Simulation summary

Compound, Method, Remark, Result
amorphous Al₂₁.₆Si₁₁.₂B₇.₂O₄₈.₆N₁₁.₄, r²SCAN with HSE06's shift, a learned potential made the glass, computed Tauc gap 5.62 eV; refractive index (633 nm) 1.676
amorphous silicon boron yttrium oxide (Si₀.₆B₀.₂₃Y₀.₁₇O₁.₈), r²SCAN with HSE06's shift, a learned potential made the glass, computed Tauc gap 6.49 eV; refractive index (633 nm) 1.572
amorphous Si76Mg24 oxynitride with 32% N, HSE06, a learned potential made the glass, computed band gap including tail states 4.41 eV
amorphous aluminum hafnium yttrium oxide (Al₀.₆₇Hf₀.₂₇Y₀.₀₆O₁.₆₃₅), r²SCAN+rVV10, a learned potential made the glass, material density 5.456 g/cm^3; E-modulus 149 GPa; cation coordination number (mean) 5.23; bond length averaged over all bonds 1.949 Å; formation energy -3.41 eV atom⁻¹
amorphous (Al₀.₄₉La₀.₃₆Y₀.₁₅)₂O₃, r²SCAN+rVV10, a learned potential made the glass, material density 4.718 g/cm^3; E-modulus 94.2 GPa; cation coordination number (mean) 5.45; bond length averaged over all bonds 2.193 Å; formation energy -3.51 eV atom⁻¹
amorphous ITZO (In:Sn:Zn = 39:39:22), r²SCAN+rVV10, a learned potential made the glass, material density 6.578 g/cm^3; E-modulus 119 GPa; cation coordination number (mean) 5.53; bond length averaged over all bonds 2.096 Å; formation energy -1.75 eV atom⁻¹
amorphous tin gallium germanium oxide (Sn₀.₅₁Ga₀.₃₂Ge₀.₁₇O₁.₈₄), r²SCAN+rVV10, a learned potential made the glass, material density 6.006 g/cm^3; E-modulus 129 GPa; cation coordination number (mean) 5.34; bond length averaged over all bonds 1.986 Å; formation energy -1.80 eV atom⁻¹
amorphous Sb25Ge21S38Se16, r²SCAN with HSE06's shift, a learned potential made the glass, refractive index (1550 nm) 3.088